1. Ni₃RuLa₂Si₄ in P4̄m2: BEEF-vdW DOS within ~0.4 eV of E_F 0.521 states/eV per atom
2. famatinite-type Cu₃AsSe₄, I incorporated on the Se sublattice, on 1 of 16 sublattice sites: PBEsol DOS within ~0.4 eV of E_F 0.436 states/eV per atom